Calculated properties

At the HSE06 ΔSCF on r²SCAN+rVV10 geometries level, a C atom (in a molecule with no bond to the surface; bonded to 2 H and 2 C; one of 2 alike) of intact adsorbed BuSH on OH-terminated α-cristobalite SiO2(101) bearing 4.9 single Si–OH groups per square nanometer (0.61 nm⁻² coverage) (remark: not checked against measurements) shows a core-level C 1s binding-energy shift (relative to C bonded to 2 H and 2 C in gaseous BuSH, 1.52 and 1.53 Å from its heavy neighbours) of -0.47 eV.

According to LAK on r²SCAN geometries, an O atom (bonded to 2 In and 1 Zn; 3.30 Å from the defect) at an O vacancy (charge 0; the missing O was bonded to 3 In and 1 Zn; nearest metals In at 1.5 Å, In at 2.0 Å, Zn at 2.8 Å, In at 2.8 Å and In at 3.3 Å) in low-density a-InGaZnO4 model with ρ = 5.24 g·cm⁻³ (remark: such values missed their lab check; a learned potential made the glass) has a quadrupole coupling C_Q of ¹⁷O of 4.04 MHz.

According to r²SCAN ΔSCF, Bi on Si's site next to Zn on Si's site in diamond cubic Si [Fd-3m] (charge -1, atom: Bi with 3 Si at 2.62 Å and 1 Zn at 2.65 Å, part of the defect) (remark: such values missed their lab check, which had only other elements; one k-point can split like atoms by about 0.3 eV; the frozen core may make Bi's shifts too large) has a core-level Bi 4f binding-energy shift (relative to Bi on Si's site at charge +1) of -1.09 eV, an initial-state part of the Bi 4f shift (relative to Bi on Si's site at charge +1) of -1.09 eV and a final-state (screening) part of the Bi 4f shift (relative to Bi on Si's site at charge +1) of 0.00 eV.

According to r²SCAN on r²SCAN+rVV10 geometries, a C atom (bonded to 3 H and C; C-C 1.51 Å) of intact adsorbed Si(OEt)4 on bare (0001)-oriented ruthenium surface (0.99 nm⁻² coverage) (remark: a charge-transfer final state, so the main line may lie higher) has a Bader charge of C (with the core hole, counting its charge) of -1.20 e and an adsorbate's gain of Bader electrons with the core hole (which overstates the charge transfer) of 0.78.